DFT results

With r2SCAN+rVV10, we obtain for the reaction Ge-O-H* + SiMe3(NMe2) → Ge-O-SiMe3* + HNMe2 (next cycle's ligand exchange; following O-H* + GeCl4 → O-GeCl3* + HCl and then O-GeCl3* + H2O → O-GeCl2(OH)* + HCl and then O-GeCl2(OH)* + H2O → O-GeCl(OH)2* + HCl and then O-GeCl(OH)2* + H2O → O-Ge(OH)3* + HCl; the grafted Ge is bonded to one O of the surface) on α-cristobalite SiO2(101) with a single-silanol density of 4.9 nm⁻² (cell area 1.63 nm²) a TS bond length of the new H-N bond of 1.03 angstrom, a TS bond length of the new Si-O bond of 2.19 angstrom, a saddle-point distance R(O···H) of the bond broken in the reaction of 1.85 angstrom and a saddle-point distance R(Si···N) of the bond broken in the reaction of 1.93 angstrom.